r2SCAN+rVV10 predicts that sodium tin bromide (NaSnBr3) (Cmc21, no. 36) ((010)-plane biaxial strain: +1.5%, cell clamped out of plane) (remark: without LO-TO splitting) has a maximum zone-center phonon frequency (no LO-TO splitting) of 187 cm-1.

MACE-MPA-0 (machine-learned potential) gives strontium bismuth oxide (Sr2Bi2O7) (Imma, no. 74) ((010) biaxial strain, ε = +0.5%) (remark: without LO-TO splitting) a maximum zone-center phonon frequency (no LO-TO splitting) of 633 cm-1.

r²SCAN predicts that intermetallic NiAu2In4 (R-3m, no. 166) (remark: without LO-TO splitting) has a maximum zone-center phonon frequency (no LO-TO splitting) of 219 cm-1.

BEEF-vdW predicts that Fr2MoCuI6 (Fm-3m) (at 1 GPa) (remark: not the ground state; without LO-TO splitting) has a maximum zone-center phonon frequency (no LO-TO splitting) of 156 cm-1.

rVV10 predicts that Ti2SSe3 (P-1) (remark: without LO-TO splitting) has a maximum zone-center phonon frequency (no LO-TO splitting) of 334 cm-1.

GGA-PBEsol gives zirconium tin oxide (ZrSnO4) (C2/c, no. 15) (remark: without LO-TO splitting) a maximum zone-center phonon frequency (no LO-TO splitting) of 705 cm-1.

PET-OMat-S (machine-learned potential) predicts that intermetallic Ta3Au (Pm-3n, no. 223) (cell parameters taken from Hf3Au) (remark: without LO-TO splitting) has a maximum zone-center phonon frequency (no LO-TO splitting) of 178 cm-1.

PET-OMat-S+D3(BJ) (machine-learned potential) predicts that potassium cadmium aluminum sulfide (KCd2AlS4) (I-42m, no. 121) (remark: without LO-TO splitting) has a maximum zone-center phonon frequency (no LO-TO splitting) of 461 cm-1.

GGA-PBEsol gives gadolinium nickel oxide (GdNiO3) (R-3c, no. 167) (remark: without LO-TO splitting) a maximum zone-center phonon frequency (no LO-TO splitting) of 608 cm-1.

GGA-PBEsol predicts that Cl2I4K2Ti (C2/m, no. 12) (cell parameters taken from K2HfCl2I4) (remark: without LO-TO splitting) has a maximum zone-center phonon frequency (no LO-TO splitting) of 358 cm-1.

r²SCAN predicts that CaLaNiCu (Amm2) (-4.5% uniaxial strain along [001]) (remark: without LO-TO splitting) has a maximum zone-center phonon frequency (no LO-TO splitting) of 183 cm-1.

GGA-PBEsol gives Cd2O6SbY (R3, no. 146) (remark: without LO-TO splitting) a maximum zone-center phonon frequency (no LO-TO splitting) of 687 cm-1.

PET-OMAD-S (machine-learned potential) predicts that magnesium zirconium nitride (MgZr3N) (Pmmm, no. 47) (-2.4% uniaxial deformation along [100]) (remark: without LO-TO splitting) has a maximum zone-center phonon frequency (no LO-TO splitting) of 599 cm-1.

r²SCAN gives intermetallic ZrNbWPd (Immm, no. 71) (-1% uniaxial deformation along [010]) (remark: without LO-TO splitting) a maximum zone-center phonon frequency (no LO-TO splitting) of 249 cm-1.

r²SCAN gives barium beryllium silicide (BaBeSi) (Pnma, no. 62) (remark: without LO-TO splitting) a maximum zone-center phonon frequency (no LO-TO splitting) of 545 cm-1.

r²SCAN gives titanium vanadium palladium silicide (TiVPd2Si4) (P4/mmm, no. 123) (remark: without LO-TO splitting) a maximum zone-center phonon frequency (no LO-TO splitting) of 348 cm-1.

GGA-PBEsol predicts that Cl2F2KNi (P4/mmm, no. 123) (remark: without LO-TO splitting) has a maximum zone-center phonon frequency (no LO-TO splitting) of 476 cm-1.

r2SCAN+D3(BJ) gives Cl2O2S (Fdd2, no. 43) (under 2 GPa pressure) (remark: without LO-TO splitting) a maximum zone-center phonon frequency (no LO-TO splitting) of 1427 cm-1.

GGA-PBEsol predicts that In2GaAl2Sb5 (R3m) (remark: without LO-TO splitting) has a maximum zone-center phonon frequency (no LO-TO splitting) of 314 cm-1.

DFT-LDA predicts that CdSiBi2 (I-42d) (+1% uniaxial strain along [100]) (remark: without LO-TO splitting) has a maximum zone-center phonon frequency (no LO-TO splitting) of 304 cm-1.

HSE predicts that CdS3Te2Zn4 (R3m, no. 160) ((11-20)-plane biaxial strain: +1.5%, cell clamped out of plane) (remark: without LO-TO splitting) has a maximum zone-center phonon frequency (no LO-TO splitting) of 319 cm-1.

GGA-PBEsol predicts that cesium cadmium antimonide (CsCdSb) (P63/mmc, no. 194) (remark: without LO-TO splitting) has a maximum zone-center phonon frequency (no LO-TO splitting) of 160 cm-1.

PET-OMat-S (machine-learned potential) predicts that indium gallium phosphide (In2GaP3) (R3, no. 146) (remark: without LO-TO splitting) has a maximum zone-center phonon frequency (no LO-TO splitting) of 341 cm-1.

GAM gives cesium sodium indium silicide (CsNaIn2Si2) (P4mm, no. 99) (remark: without LO-TO splitting) a maximum zone-center phonon frequency (no LO-TO splitting) of 272 cm-1.